## aqueous oxidation of the Si-Si bond of SiH-Si across the dimer of a nine-atom cage cut from Si(100) and capped with H (a cluster model of silicon) by H2O2, 3 extra explicit H2O, [etchant] = 1 M, multistep oxidation pathway
LC-ωPBE-D3(BJ)/SMD//B3LYP-D4 results
remark: this method missed its lab check; the change with temperature is unreliable
log10 of the Eyring rate constant per bond (s⁻¹) at 80 °C and 1 M etchant: -9.1